Simulation summary

crystal	symmetry	case	functional	remark	result
Cu3Al2GaTe6	P31m, trigonal	-	PBEsol	-	longitudinal sound velocity v_l (polycrystalline) 3.779 km s⁻¹; shear sound speed (polycrystalline) 1.839 km s⁻¹; θ_D from elastic constants 205.1 K
ordered Cd0.75Hg0.25Te	I-42m, tetragonal	Bi replacing Cd (site 2 of 2), 1 out of 15	LDA	doubtful: it includes the strain energy of another functional's geometry	substitution energy 1.69 eV
Y2Sc2Ge2N	I4/mmm	(100) surface, 4.3 Å film	LDA	doubtful: it includes the strain energy of another functional's geometry	γ_surf 1.56 J/m²
WCr2	-	thin (001)-oriented layer, thickness of about 13 Å, with substitution of the outermost Cr by V	r²SCAN+SOC	doubtful	work function Φ 3.56 eV
Sr2Rh5Zn5	Pmmm, orthorhombic	neutral vacancy on the Rh sublattice (next to 3 Rh and 5 Zn), 24-atom cell, μ_i = μ_i(pure element)	SOGGA	doubtful: it includes the strain energy of another functional's geometry	defect formation energy 1.37 eV
Ba2CuO3	Immm, orthorhombic	La replacing Ba, 1 out of 10	vdW-DF2	doubtful: it includes the strain energy of another functional's geometry	substitution energy -1.78 eV
IrNi3	P4/mmm, tetragonal	(110) surface, slab thickness = 5.5 Å	PBEsol	-	near-Fermi-level density of states (DOS, window half-width ≈ 0.2 eV) 1.764 states/eV per atom; spin polarisation of the electronic states near the Fermi level -21.94 %; largest on-site spin moment 0.601 μ_B
CuGa2AsSe2	Cmc2_1, orthorhombic	(100) surface, slab thickness = 11.9 Å	PBEsol	-	valence band maximum below the vacuum level 4.59 eV